First-principles data

LDA gives SnS (tin(II) sulfide) in Cmc2$_{1}$, #36 (-4.5% biaxial strain in the (001) plane) a theoretical smallest direct gap of 1.173 eV. Experiment gives unstrained SnS (orthorhombic, Pnma) a smallest direct gap of 1.3 eV (bulk).
B1WC predicts that Hf$_{2}$TiRu$_{3}$Fe$_{3}$Ge$_{3}$ in Imm2, #44 has a theoretical smallest direct gap of 1.120 eV.
r²SCAN gives RbTe in Pbam, #55 a theoretical smallest direct gap of 1.218 eV.
LC-ωPBE+SOC gives RbMg$_{4}$Sb$_{3}$ in P4/mmm, #123 (at 4 GPa) a theoretical smallest direct gap of 4.906 eV.